r2SCAN ΔSCF on r2SCAN+rVV10 geometries run on α-cristobalite SiO2(101) with 4.9 single silanols per nm², surface O atom (bonded to Si, and to Hf of the adsorbate; 0.3 Å below the adsorbate-free surface's top heavy atom) beside the adsorbed product of the step O-HfCl3* + H2O2 → O-HfCl2(OOH)* + HCl (earlier: HfCl4 binds at O-H and loses Cl as HCl), coverage 0.61 per nm² (remark: its lab check passed, but had no case like this; the product may have lower forms) finished: core-level O 1s binding energy (from the vacuum level of the adsorbate-free surface, calibrated to one measured line) = 537.32 eV, core-level O 1s binding-energy shift (relative to the substrate's own line) = -0.65 eV, initial-state part of the O 1s shift (relative to the substrate's own line) = -0.03 eV, final-state (screening) part of the O 1s shift (relative to the substrate's own line) = -0.62 eV